Crystal, Space group, Theory, Bulk modulus [GPa]
Li3SmBi2, P-3m1, r2SCAN, 41